the reaction SiH3N(CH3)2* → N(CH3)2* + SiH3* on Si-terminated C54-TiSi2(111) precovered with 8.8 CH3 per nm² (1.36 nm² surface supercell) was studied in optB88-vdW//rev-vdW-DF2 (remark: the same calculation in rev-vdW-DF2 missed its lab check on clean surfaces' barriers; the barrier may be far too high, as the path may not begin at the reactant's lowest pose; the surface itself rearranges; the layer rearranges into a higher form than its reference, and a lower one may exist; may include a further rebuilding of the surface; the barrier may be far too high, as the top wasn't joined to the reactant; no saddle, as the path falls straight to the products), where its energy of the proposed path's top relative to the gas-phase reactant equals 1.96 eV.
the dissociation of adsorbed N2H4 into 2 adsorbed NH2 on Mo(321) with 1.2 preadsorbed C6H6 per nm² (1.67 nm² surface supercell) was studied in rev-vdW-DF2 (remark: this method missed its lab check on clean surfaces' barriers; any barrier to entering the layer is left out; no saddle was found on the path), where its energy of the proposed path's top relative to the gas-phase reactant equals -1.68 eV.
the reaction Ru(chd)(CO)3* → Ru(cyclo[CH2CHCHCHCHCH])(CO)3* + H* on Ru(10-15) precovered with 1.2 chd per nm² (1.69 nm² cell, chd: 1,3-cyclohexadiene) was studied in rev-vdW-DF2 (remark: this method missed its lab check on clean surfaces' barriers; no saddle, as the path falls straight to the products), where its energy of the proposed path's top relative to the gas-phase reactant equals -3.70 eV.